DFT results

Calculations on Hf2TaNi [P4/mmm, #123] with HSE06 yield an average DOS within approximately ±0.2 eV of the Fermi level of 0.530 states/eV per atom and an average band velocity magnitude at EF of 3.623 10⁵ m/s.

Calculations on YInAlN3 [P21, #4] with r2SCAN yield a unit-cell parameter a of 6.059 Å, a b-axis lattice constant of 5.344 Å and a cell length c of 6.065 Å.

With r²SCAN+rVV10, we obtain for gallium substituting for cadmium (next to 1 Se and 5 Te) in ordered CdSe0.5Te0.5 [P4/nmm, #129] (6.25% Ga substitution) an average DOS within approximately ±0.4 eV of the Fermi level of 0.167 states/eV per atom.

Calculations on the (110) Sr2OsH6 surface [Fm-3m, #225] (thickness t = 5.3 Å) with HSE06 yield a geometric slab thickness excluding atomic radii of 4.731 Å and a shortest interatomic distance d_min of 1.720 Å.